First-principles data

r2SCAN gives CaLi4P2 in R-3m an atomic volume of 16.5 Å³/atom.